DFT results

cubic Gd₄Si₃ in I4̄3d, cubic / r²SCAN+rVV10 / calculated Eg 0.0 eV
tetragonal Nb₃Si₂ in P4/mbm, tetragonal / r²SCAN / average energy of a set of vacancies 1.63 eV